Calculated properties

formula; symmetry; method; result
AlInSe3; #160; evGW0 from r2SCAN; smallest direct gap from eigenvalue self-consistent GW0 2.34 eV
V2CoNi; P4/mmm; GGA-PBEsol; bulk elastic modulus 239 GPa
TiZr2N4; #122; r2SCANh; "calculated Eg^dir 1.25 eV; ρ_calc 6.36 g/cm3; energy above the convex hull of competing phases 151 meV per atom"
Ta2CrZn2O8; #2; r2SCAN+U; "largest atomic magnetic moment 3.07 Bohr magnetons; saturation magnetic polarisation Js 0.00 T; ferromagnetic stabilization energy relative to the lowest competing magnetic order -27 meV per magnetic atom"